Simulation summary

Compound & Symmetry & System & Theory & Remark & Result \\
\hline
isolated neutral Zr–Tl atom pair & - & lowest electronic state found, spin-unrestricted & scalar-relativistic r²SCAN & - & difference between the numbers of majority- and minority-spin electrons at 1.4 Å 5; difference between the numbers of majority- and minority-spin electrons at 1.5 Å 5; difference between the numbers of majority- and minority-spin electrons at 1.6 Å 3; difference between the numbers of majority- and minority-spin electrons at 1.8 Å 3; difference between the numbers of majority- and minority-spin electrons at 2 Å 3; difference between the numbers of majority- and minority-spin electrons at 2.2 Å 5 \\
Co-doped (20-21)[1-210] symmetric tilt GB in hcp Ru & - & one solute atom per 0.72 nm² & RPBE & only its sign in r2SCAN was checked against measurements & Rice-Wang embrittlement energy per solute atom, signed negative for embrittlers and positive for cohesion enhancers, solute at its lowest-energy site on either fracture surface -0.17 eV \\
reaction cyclo[C(CH2CH3)(O)CHCHCHCHCH]* → PhEt* + O* on Mo(110) & - & PhEt: ethylbenzene & optB88-vdW//rev-vdW-DF2 & not checked against measurements & reaction energy for separately adsorbed reactants and products -1.85 eV \\
InGaZnO4 (amorphous, low density, 4.75 g/cm³) & - & O atom (neighbours Zn at 1.87 Å (which has 3 O), In at 2.09 Å (5 O), In at 2.10 Å (5 O)), defect-free, quenched sample 4 & HSE06 ΔSCF on r²SCAN geometries & not checked against measurements; a learned potential made the glass & O 1s core-level binding energy shift relative to the O average in the defect-free film -0.09 eV \\
Σ5 (001) twist grain boundary in rock-salt MgO & - & - & r²SCAN & - & shortest Mg–Mg interatomic distance 2.76 angstrom; d_min(Mg-O) 1.91 angstrom; shortest O–O interatomic distance 2.77 angstrom \\
gaseous SiCl2(NiPr2) & - & name: dichloro(diisopropylamido)silicon & ωB97X-D3(BJ) & - & Si Hirshfeld charge 0.28 e; least positive Hirshfeld charge at a single Cl center -0.14 e; most positive Hirshfeld charge on a single Cl atom -0.12 e; Hirshfeld charge on the diisopropylamido ligand -0.02 e; net Hirshfeld spin population at the Si site 0.62; minimum Hirshfeld spin population on any Cl atom 0.10 \\
non-crystalline In–Ga–Zn oxide with [In]:[Ga]:[Zn] = 2:3:1 & - & In atom (bonded to 5 O and 1 H; to 6 O without the defect; 1.92 Å from the defect) at an O vacancy holding two H (charge +2; as one H on metal and a hydroxyl; the missing O was bonded to 2 In, 1 Ga and 1 Zn; nearest metals Ga at 1.8 Å, In at 2.2 Å, Zn at 2.5 Å, In at 2.5 Å and In at 3.6 Å) & r²SCAN & not checked against measurements; a learned potential made the glass; without the cell's charged background, about 0.2 eV higher per unit of positive charge; with the core hole its sign may differ & ΔEB(In 1s, initial state) with respect to the pristine-film In average 0.58 eV; In 1s BE shift (initial state only, same atom, defective minus pristine) 0.41 eV \\
Rh & Fm-3m, #225 & random distribution of interstitial oxygen, 5.8 per 100 lattice sites & PBEsol & - & RMS atomic displacement from lattice sites 0.14 angstrom; largest principal strain against the perfect crystal at equal volume (in any cell, uncertain by up to 2 points) 0.2 %; average number of Rh neighbors per interstitial atom 4 \\
gas-phase reaction Ru(EtCp)(dmpd) + HF → Ru(dmpd)F + EtCpH & - & dmpd: 2,4-dimethylpentadienyl & transition-state theory on ωB97M-V//PBE0-D3(BJ) & not checked against measurements; the saddle lies below the separated products; the barrier from the reactants' complex may be much higher & log10 of the reaction frequency per molecule (s⁻¹) in 100 Pa of co-reactant at 200 °C -13.3; log10 of the reaction frequency per molecule (s⁻¹) in 100 Pa of co-reactant at 300 °C -10.1; log10 of the reaction frequency per molecule (s⁻¹) in 100 Pa of co-reactant at 400 °C -8.2 \\
reaction TaCp(CO)4(g) + Si2H6(g) → TaSi2(s) + 5/2 C2H4(g) + 4 CO(g) + 1/2 H2(g) & - & - & optB88-vdW//rev-vdW-DF2 & this method missed its lab check, putting depositions too far uphill & ΔEel for the reaction 2.30 eV; ΔG_rxn (200 °C, each gas at 1 bar) -1.06 eV; ΔG_rxn (300 °C, each gas at 1 bar) -1.76 eV; ΔG_rxn (400 °C, each gas at 1 bar) -2.44 eV \\
α-quartz O2Si & P3221, #154 & Ir_Si, charge 0, spin 3/2, about C1 symmetry, nucleus: O with 2 Si at 1.60 to 1.61 Å, 4.1 Å from the atom with the most spin & r²SCAN on HSE06 geometries & - & ¹⁷O nuclear quadrupole coupling e²Qq/h -4.98 MHz; net spin within the atom's Voronoi cell 0.014 electrons \\
cyclo[CH2CHCHCH2CHCHCHCH](ads) on Cu(111) & - & - & detailed balance with unit sticking on r²SCAN+rVV10//rev-vdW-DF2 & the same calculation in rev-vdW-DF2 missed its lab check on binding energies & lg(k_des/s⁻¹) at T = 200 °C 3.5; lg(k_des/s⁻¹) at T = 300 °C 5.9; lg(k_des/s⁻¹) at T = 400 °C 7.6 \\